Simulation summary

r2SCAN predicts that the (Zn_Ga + Si_As) complex in GaAs (defect charge of 0) has a Bader atomic charge at a single As site (distance to defect centre: 5.1 Å) of -0.65 e.